Simulation summary

| compound | case | theory | remark | result |
|---|---|---|---|---|
| Si₀.₅Ge₀.₅(100) (2×1) reconstruction with one Cl on each atom of the dimers | etch step Cl2(g) → 2 Cl (together on the site's own Si), with the surface's Ge-Si (the named bond) and Si-Cl parted, and Ge-Cl formed (the first reaction of Cl2 near the Si-Ge back bond of (*Ge)(*Si)SiCl2; once the site has reacted with 1 Cl2), 1.22 nm^2 surface supercell | transition-state theory on HSE06-D3(BJ)//r2SCAN+rVV10 with a ωB97M-V cluster correction | r2SCAN+rVV10 missed its lab check on barriers; a higher saddle may lie on the way; another bond may react more easily; includes the strain of a crowded layer; one random arrangement of the alloy | log10 of the rate in s⁻¹ at which a free site reacts over the barrier with the gas at 1 Torr, 25 °C -14.7; log10 of the rate in s⁻¹ at which a free site reacts over the barrier with the gas at 1 Torr, 250 °C -7.3; log10 of the rate in s⁻¹ at which a free site reacts over the barrier with the gas at 1 Torr, 600 °C -3.3; log10 of the unimolecular rate constant in s⁻¹ at 25 °C, adsorbed state to transition state -8.2; log10 of the unimolecular rate constant in s⁻¹ at 250 °C, adsorbed state to transition state 0.3 |
| (11-20) face of 4H-SiC terminated by hydrogen | reaction SiH2Cl2(g) + H* → SiH2Cl* + HCl(g) (exchange with a surface group; the molecule's Si atom gives one of its own H atoms to the leaving group, and takes the surface's) at a surface Si atom, slab area 1.07 nm² per cell | transition-state theory on rev-vdW-DF2//r2SCAN+rVV10 | not checked against measurements; a lower path may exist | decadic logarithm of the rate of passage over the barrier (s⁻¹ per empty site) starting from gas at 1 Torr and 1100 °C -4.7; decadic logarithm of the rate of passage over the barrier (s⁻¹ per empty site) starting from gas at 1 Torr and 1350 °C -3.4; decadic logarithm of the rate of passage over the barrier (s⁻¹ per empty site) starting from gas at 1 Torr and 1600 °C -2.4 |
| (101)-oriented alpha-cristobalite SiO₂ with a silanol number of 4.9 OH/nm2 (all single silanols) | reaction O-WF3(OH)2* + H2O → O-WF2(OH)3* + HF (co-reactant's ligand exchange; following O-H* + WF6 → O-WF5* + HF and then O-WF5* + H2O → O-WF4(OH)* + HF and then O-WF4(OH)* + H2O → O-WF3(OH)2* + HF; the grafted W is bonded to one O of the surface), slab area 1.63 nm² per cell | transition-state theory on RPBE//r2SCAN+rVV10 | r2SCAN+rVV10 missed its lab check on barriers; a higher saddle may lie on the way | decadic logarithm of the rate of passage over the barrier (s⁻¹ per empty site) starting from gas at 1 Torr and 100 °C -8.1; decadic logarithm of the rate of passage over the barrier (s⁻¹ per empty site) starting from gas at 1 Torr and 200 °C -6.1; decadic logarithm of the rate of passage over the barrier (s⁻¹ per empty site) starting from gas at 1 Torr and 300 °C -4.8; decadic logarithm of the rate of passage over the barrier (s⁻¹ per empty site) starting from gas at 1 Torr and 400 °C -3.9; common logarithm of the rate coefficient in s⁻¹ for reaction from the adsorbed state at T = 100 °C -3.0; common logarithm of the rate coefficient in s⁻¹ for reaction from the adsorbed state at T = 200 °C 0.2 |
| GaN(10-10) clean surface | reaction GeH4(g) → GeH3* + H* (dissociative adsorption; GeH3 goes to the N atom and H to the Ga atom) at two top atoms that face each other across a trough (bare Ga and bare N), periodic surface cell, 1.32 nm² | transition-state theory on RPBE//r2SCAN+rVV10 | r2SCAN+rVV10 missed its lab check on barriers | decadic logarithm of the rate per available site in 1/s, from the gas phase over the barrier, at 1 Torr and 700 °C 0.1; decadic logarithm of the rate per available site in 1/s, from the gas phase over the barrier, at 1 Torr and 900 °C 0.6; decadic logarithm of the rate per available site in 1/s, from the gas phase over the barrier, at 1 Torr and 1100 °C 1.0 |
| hydroxylated m-HfO₂(001) with 7.6 bridging OH per nm² | reaction O-TaCl4* + H2O → O-TaCl3(OH)* + HCl (co-reactant's ligand exchange; following O-H* + TaCl5 → O-TaCl4* + HCl; the grafted Ta is bonded to two O of the surface), slab area 1.06 nm² per cell | transition-state theory on rev-vdW-DF2//r2SCAN+rVV10 | r2SCAN+rVV10 missed its lab check on barriers; a higher saddle may lie on the way; the barrier may be largely the molecule's release from another site; the products lie above the transition state | decadic logarithm of the rate of passage over the barrier (s⁻¹ per empty site) starting from gas at 1 Torr and 300 °C 2.7; decadic logarithm of the rate of passage over the barrier (s⁻¹ per empty site) starting from gas at 1 Torr and 400 °C 2.9; common logarithm of the rate coefficient in s⁻¹ for reaction from the adsorbed state at T = 100 °C -0.8; common logarithm of the rate coefficient in s⁻¹ for reaction from the adsorbed state at T = 200 °C 2.4; common logarithm of the rate coefficient in s⁻¹ for reaction from the adsorbed state at T = 300 °C 4.5; common logarithm of the rate coefficient in s⁻¹ for reaction from the adsorbed state at T = 400 °C 6.0 |
| otherwise clean GaAs(110) surface | reaction PH3(g) + Cl* → PH2* + HCl(g) (exchange with a surface group; the molecule's H atom bonds to the surface group's Cl atom, and the rest of the molecule stays on the surface) at a surface Ga atom, neighbouring As atom carrying H, lateral cell area 1.35 nm² | transition-state theory on ωB97M-V//r2SCAN+rVV10 | not checked against measurements; a lower path may exist; the barrier may be largely the molecule's release from another site; the products lie above the transition state | decadic logarithm of the rate per available site in 1/s, from the gas phase over the barrier, at 1 Torr and 400 °C -4.3; decadic logarithm of the rate per available site in 1/s, from the gas phase over the barrier, at 1 Torr and 550 °C -3.0; decadic logarithm of the rate per available site in 1/s, from the gas phase over the barrier, at 1 Torr and 700 °C -2.1; log10 of the rate coefficient in s⁻¹ for crossing the barrier out of the adsorbed state at 400 °C -0.9; log10 of the rate coefficient in s⁻¹ for crossing the barrier out of the adsorbed state at 550 °C 1.6; log10 of the rate coefficient in s⁻¹ for crossing the barrier out of the adsorbed state at 700 °C 3.3 |
| 2×1 reconstruction of the clean Ge(001) surface | reaction H2S(g) → SH* + H* (dissociative adsorption) at the two atoms of one dimer (bare Ge and bare Ge), periodic surface cell, 2.56 nm² | transition-state theory on rev-vdW-DF2//r2SCAN+rVV10 | r2SCAN+rVV10 missed its lab check on barriers | decadic logarithm of the rate per available site in 1/s, from the gas phase over the barrier, at 1 Torr and 300 °C 4.5; decadic logarithm of the rate per available site in 1/s, from the gas phase over the barrier, at 1 Torr and 400 °C 4.1; decadic logarithm of the rate per available site in 1/s, from the gas phase over the barrier, at 1 Torr and 500 °C 3.9; log10 of the rate coefficient in s⁻¹ for crossing the barrier out of the adsorbed state at 300 °C 9.6; log10 of the rate coefficient in s⁻¹ for crossing the barrier out of the adsorbed state at 400 °C 9.9; log10 of the rate coefficient in s⁻¹ for crossing the barrier out of the adsorbed state at 500 °C 10.2 |
| amorphous Si2N2O with 1.7 NH2, 3.4 OH and 3.4 NH per nm² | etch step (*O)Si(OH)3 + H2O(g) → *OH + Si(OH)4(g) (H2O breaking the last Si-O back bond; once the site has reacted with 2 H2O), at the Si that starts bonded to O at 1.62, O at 1.62, O at 1.63 and O at 1.63 Å, whose 1.62 Å bond breaks, 1.18 nm² cell | transition-state theory on r2SCAN+rVV10 | this method missed its lab check on barriers; its edge-sharing tetrahedra may be unusually reactive; one patch of a glass that a learned potential made; one site of one small amorphous model; the surface is metastable, as it has a lower form | log base 10 of the number of barrier crossings per second per open site from the gas at 25 °C and 1 Torr -13.9; log base 10 of the number of barrier crossings per second per open site from the gas at 250 °C and 1 Torr -7.4; log base 10 of the number of barrier crossings per second per open site from the gas at 600 °C and 1 Torr -3.8; common logarithm of the rate coefficient in s⁻¹ for crossing the barrier from the adsorbed state at 25 °C -12.3; common logarithm of the rate coefficient in s⁻¹ for crossing the barrier from the adsorbed state at 250 °C -2.0; common logarithm of the rate coefficient in s⁻¹ for crossing the barrier from the adsorbed state at 600 °C 3.5 |
| otherwise H-covered Ge(001)-2×1 | reaction Ge2H6(g) → GeH3* + GeH3* (dissociative adsorption; GeH3 goes to the Ge atom and GeH3 to the P atom) at the two atoms of one dimer (bare Ge and bare P), 2.56 nm² cell | transition-state theory on rev-vdW-DF2//r2SCAN+rVV10 | r2SCAN+rVV10 missed its lab check on barriers | decadic logarithm of the rate per available site in 1/s, from the gas phase over the barrier, at 1 Torr and 300 °C -1.3; decadic logarithm of the rate per available site in 1/s, from the gas phase over the barrier, at 1 Torr and 400 °C -0.8; decadic logarithm of the rate per available site in 1/s, from the gas phase over the barrier, at 1 Torr and 500 °C -0.4; log10 of the rate coefficient in s⁻¹ for crossing the barrier out of the adsorbed state at 300 °C 7.0; log10 of the rate coefficient in s⁻¹ for crossing the barrier out of the adsorbed state at 400 °C 7.8; log10 of the rate coefficient in s⁻¹ for crossing the barrier out of the adsorbed state at 500 °C 8.4 |
| InF3(01-12) | ligand transfer F* + SiCl3(CH3) → Cl* + SiFCl2(CH3), which hands Cl to a top In atom (originally bonded to 6 F), 1.17 nm² cell | transition-state theory on RPBE//r2SCAN+rVV10 | r2SCAN+rVV10 missed its lab check on barriers | log10 of the rate in s⁻¹ at which a free site reacts over the barrier with the gas at 1 Torr, 150 °C -9.5; log10 of the rate in s⁻¹ at which a free site reacts over the barrier with the gas at 1 Torr, 250 °C -7.5; log10 of the rate in s⁻¹ at which a free site reacts over the barrier with the gas at 1 Torr, 350 °C -6.1 |
| NH₂/NH-terminated β-Si₃N₄(0001) (6.0 and 6.0 nm⁻², respectively) | reaction N-SiMe(NMe2)2* + NH3 → N-SiMe(NH2)(NMe2)* + HNMe2 (co-reactant's ligand exchange; following N-H* + SiMe(NMe2)3 → N-SiMe(NMe2)2* + HNMe2; the grafted Si is bonded to one NH of the surface), slab area 1.50 nm² per cell | transition-state theory on HSE06-D3(BJ)//r2SCAN+rVV10 | r2SCAN+rVV10 missed its lab check on barriers | decadic logarithm of the rate of passage over the barrier (s⁻¹ per empty site) starting from gas at 1 Torr and 100 °C -16.1; decadic logarithm of the rate of passage over the barrier (s⁻¹ per empty site) starting from gas at 1 Torr and 200 °C -12.4; decadic logarithm of the rate of passage over the barrier (s⁻¹ per empty site) starting from gas at 1 Torr and 300 °C -10.0; decadic logarithm of the rate of passage over the barrier (s⁻¹ per empty site) starting from gas at 1 Torr and 400 °C -8.2; common logarithm of the rate coefficient in s⁻¹ for reaction from the adsorbed state at T = 100 °C -11.1; common logarithm of the rate coefficient in s⁻¹ for reaction from the adsorbed state at T = 200 °C -6.5 |
| bare rutile TiO2(110) | etch step NF3(g) → 2 F (each on 1 Ti) + NF (on 1 O), with the surface's Ti-O parted (NF3 breaking its N-F bond), 1.15 nm² cell | transition-state theory on rev-vdW-DF2//r2SCAN+rVV10 | not checked against measurements; sensitive to the slab's thickness | log10 of the rate in s⁻¹ at which a free site reacts over the barrier with the gas at 1 Torr, 25 °C -1.3; log10 of the rate in s⁻¹ at which a free site reacts over the barrier with the gas at 1 Torr, 250 °C 0.0; log10 of the rate in s⁻¹ at which a free site reacts over the barrier with the gas at 1 Torr, 600 °C 0.9; log10 of the unimolecular rate constant in s⁻¹ at 25 °C, adsorbed state to transition state 5.2; log10 of the unimolecular rate constant in s⁻¹ at 250 °C, adsorbed state to transition state 8.3; log10 of the unimolecular rate constant in s⁻¹ at 600 °C, adsorbed state to transition state 10.0 |
| Si(100)-2×1 with both atoms of every dimer capped by a single H | reaction Si-H* + VCl4 → Si-VCl3* + HCl (ligand exchange on a hydrogen-ended surface), periodic surface cell, 1.18 nm² | transition-state theory on RPBE//r2SCAN+rVV10 | not checked against measurements | decadic logarithm of the rate per available site in 1/s, from the gas phase over the barrier, at 1 Torr and 100 °C -25.3; decadic logarithm of the rate per available site in 1/s, from the gas phase over the barrier, at 1 Torr and 200 °C -19.7; decadic logarithm of the rate per available site in 1/s, from the gas phase over the barrier, at 1 Torr and 300 °C -16.0; decadic logarithm of the rate per available site in 1/s, from the gas phase over the barrier, at 1 Torr and 400 °C -13.4 |
| adsorbate-free GaP(110) | etch step CHF3(g) → CHF2 (on 1 P) + F (on 1 Ga) (CHF3 breaking its C-F bond), 1.25 nm^2 surface supercell | transition-state theory on ωB97M-V//r2SCAN+rVV10 | not checked against measurements | log10 of the rate in s⁻¹ at which a free site reacts over the barrier with the gas at 1 Torr, 25 °C -18.1; log10 of the rate in s⁻¹ at which a free site reacts over the barrier with the gas at 1 Torr, 250 °C -9.7; log10 of the rate in s⁻¹ at which a free site reacts over the barrier with the gas at 1 Torr, 600 °C -4.9; log10 of the unimolecular rate constant in s⁻¹ at 25 °C, adsorbed state to transition state -13.1; log10 of the unimolecular rate constant in s⁻¹ at 250 °C, adsorbed state to transition state -2.6; log10 of the unimolecular rate constant in s⁻¹ at 600 °C, adsorbed state to transition state 3.1 |
| (010)-oriented β-Ga₂O₃ with a hydroxylated surface, 5.8 terminal and 5.8 bridge-bonded OH per nm² | reaction OH* + H2O2 → OOH* + H2O (surface group's replacement), periodic surface cell, 1.37 nm² | transition-state theory on RPBE//r2SCAN+rVV10 | not checked against measurements; the products lie above the transition state | decadic logarithm of the rate per available site in 1/s, from the gas phase over the barrier, at 1 Torr and 300 °C -0.1; decadic logarithm of the rate per available site in 1/s, from the gas phase over the barrier, at 1 Torr and 400 °C 0.0; log10 of the rate coefficient in s⁻¹ for crossing the barrier out of the adsorbed state at 100 °C 8.2; log10 of the rate coefficient in s⁻¹ for crossing the barrier out of the adsorbed state at 200 °C 9.1; log10 of the rate coefficient in s⁻¹ for crossing the barrier out of the adsorbed state at 300 °C 9.7; log10 of the rate coefficient in s⁻¹ for crossing the barrier out of the adsorbed state at 400 °C 10.1 |
| InSb(110) clean surface | reaction Ga(CH3)3(g) → Ga(CH3)2* + CH3* (dissociative adsorption; Ga(CH3)2 goes to the Sb atom and CH3 to the In atom) at two bonded surface atoms (bare In and bare Sb), periodic surface cell, 1.80 nm² | transition-state theory on RPBE//r2SCAN+rVV10 | r2SCAN+rVV10 missed its lab check on barriers | decadic logarithm of the rate per available site in 1/s, from the gas phase over the barrier, at 1 Torr and 300 °C -6.2; decadic logarithm of the rate per available site in 1/s, from the gas phase over the barrier, at 1 Torr and 400 °C -5.3; decadic logarithm of the rate per available site in 1/s, from the gas phase over the barrier, at 1 Torr and 500 °C -4.6 |
| bare (0001) face of alpha-phase Al₂O₃ | etch step NF3(g) → F (on 1 Al) + NF2 (on 1 O), with the surface's O-Al and O-Al formed (NF3 breaking its N-F bond), 1.37 nm^2 surface supercell | transition-state theory on r2SCAN+rVV10 | not checked against measurements; a lower path may exist | log10 of the rate in s⁻¹ at which a free site reacts over the barrier with the gas at 1 Torr, 250 °C 4.1; log10 of the rate in s⁻¹ at which a free site reacts over the barrier with the gas at 1 Torr, 600 °C 3.5; log10 of the unimolecular rate constant in s⁻¹ at 25 °C, adsorbed state to transition state 7.6; log10 of the unimolecular rate constant in s⁻¹ at 250 °C, adsorbed state to transition state 10.0; log10 of the unimolecular rate constant in s⁻¹ at 600 °C, adsorbed state to transition state 11.4 |
| In₀.₂₅Ga₀.₇₅N(10-10) clean surface | reaction Ga(CH3)3(g) → Ga(CH3)2* + CH3* (dissociative adsorption; Ga(CH3)2 goes to the N atom and CH3 to the Ga atom) at two bonded surface atoms (bare Ga and bare N), periodic surface cell, 1.39 nm² | transition-state theory on rev-vdW-DF2//r2SCAN+rVV10 | r2SCAN+rVV10 missed its lab check on barriers; a barrierless path may exist; one random arrangement of the alloy; the saddle may be that of another motion | decadic logarithm of the rate per available site in 1/s, from the gas phase over the barrier, at 1 Torr and 1100 °C 4.4; log10 of the rate coefficient in s⁻¹ for crossing the barrier out of the adsorbed state at 700 °C 12.3; log10 of the rate coefficient in s⁻¹ for crossing the barrier out of the adsorbed state at 900 °C 12.4; log10 of the rate coefficient in s⁻¹ for crossing the barrier out of the adsorbed state at 1100 °C 12.4 |
| CoCl₂(10-14) carrying one additional CoCl₂ formula unit | ligand transfer Cl* + HCOOH → HCOO* + HCl, which hands HCOO to the added Co atom (originally bonded to 4 Cl), 1.49 nm^2 surface supercell | transition-state theory on HSE06-D3(BJ)//r2SCAN+rVV10 | r2SCAN+rVV10 missed its lab check on barriers; a lower path may exist; the products lie above the transition state; the saddle may be that of another motion | log10 of the rate in s⁻¹ at which a free site reacts over the barrier with the gas at 1 Torr, 250 °C 2.9; log10 of the rate in s⁻¹ at which a free site reacts over the barrier with the gas at 1 Torr, 350 °C 2.7; log10 of the unimolecular rate constant in s⁻¹ at 150 °C, adsorbed state to transition state 1.3; log10 of the unimolecular rate constant in s⁻¹ at 250 °C, adsorbed state to transition state 3.7; log10 of the unimolecular rate constant in s⁻¹ at 350 °C, adsorbed state to transition state 5.3 |
| adsorbate-free NiO(100) | etch step PF3(g) → F (on 1 Ni) + PF2 (on 1 O), which forms POF2, where the POF2 is held as an anion (PF3 breaking its P-F bond), 1.38 nm^2 surface supercell | transition-state theory on rev-vdW-DF2//r2SCAN+rVV10 | not checked against measurements; no Hubbard U | log10 of the rate in s⁻¹ at which a free site reacts over the barrier with the gas at 1 Torr, 25 °C -0.5; log10 of the rate in s⁻¹ at which a free site reacts over the barrier with the gas at 1 Torr, 250 °C 0.4; log10 of the rate in s⁻¹ at which a free site reacts over the barrier with the gas at 1 Torr, 600 °C 1.0 |
| hydroxylated rutile SnO₂(110) with terminal OH at 4.7 nm⁻² and bridging OH at 4.7 nm⁻² | reaction O-GaCl2* + H2O → O-GaCl(OH)* + HCl (co-reactant's ligand exchange; following O-H* + GaCl3 → O-GaCl2* + HCl; the grafted Ga is bonded to one O and one OH of the surface), periodic surface cell, 1.29 nm² | transition-state theory on rev-vdW-DF2//r2SCAN+rVV10 | r2SCAN+rVV10 missed its lab check on barriers; sensitive to the slab's thickness; the products lie above the transition state | decadic logarithm of the rate per available site in 1/s, from the gas phase over the barrier, at 1 Torr and 100 °C 0.5; decadic logarithm of the rate per available site in 1/s, from the gas phase over the barrier, at 1 Torr and 200 °C 0.8; decadic logarithm of the rate per available site in 1/s, from the gas phase over the barrier, at 1 Torr and 300 °C 1.1; decadic logarithm of the rate per available site in 1/s, from the gas phase over the barrier, at 1 Torr and 400 °C 1.3; log10 of the rate coefficient in s⁻¹ for crossing the barrier out of the adsorbed state at 100 °C 2.2; log10 of the rate coefficient in s⁻¹ for crossing the barrier out of the adsorbed state at 200 °C 4.4 |
| adsorbate-free InAs(110) | etch step CHF3(g) → CHF2 (on 1 As) + F (on 1 In) (CHF3 breaking its C-F bond), supercell cross-section 1.57 nm² | transition-state theory on RPBE//r2SCAN+rVV10 | not checked against measurements | log base 10 of the number of barrier crossings per second per open site from the gas at 25 °C and 1 Torr -26.0; log base 10 of the number of barrier crossings per second per open site from the gas at 250 °C and 1 Torr -14.1; log base 10 of the number of barrier crossings per second per open site from the gas at 600 °C and 1 Torr -7.5 |
| HfF₄ (100) surface | ligand transfer F* + SiCl3(CH3) → Cl* + SiFCl2(CH3), which hands Cl to a top Hf atom (originally bonded to 6 F), 1.52 nm^2 surface supercell | transition-state theory on r2SCAN+rVV10 | this method missed its lab check on barriers | log10 of the rate in s⁻¹ at which a free site reacts over the barrier with the gas at 1 Torr, 150 °C -2.1; log10 of the rate in s⁻¹ at which a free site reacts over the barrier with the gas at 1 Torr, 250 °C -1.7; log10 of the rate in s⁻¹ at which a free site reacts over the barrier with the gas at 1 Torr, 350 °C -1.5; log10 of the unimolecular rate constant in s⁻¹ at 150 °C, adsorbed state to transition state 1.7; log10 of the unimolecular rate constant in s⁻¹ at 250 °C, adsorbed state to transition state 3.6; log10 of the unimolecular rate constant in s⁻¹ at 350 °C, adsorbed state to transition state 4.9 |